At the r2SCAN+SOC level, Ta2Mo3 (R-3m) shows a density of states within about 0.4 eV of the Fermi level of 0.475 states/eV per atom.
According to r2SCAN, LiCu₂GaS₄ (Fmm2) has a density of states within about 0.4 eV of the Fermi level of 0.667 states/eV per atom.
According to revTPSS, the (112̄0) facet of MgAcReO₆ (P312) (10.5 Å thick layer) has a calculated band gap of 1.09 eV.
According to vdW-DF-C09, the (100) facet of SrZnAsF (P4/nmm) (6.1 Å thick layer) (remark: doubtful: it includes the strain energy of another functional's geometry) has a surface energy of 1.05 J/m2.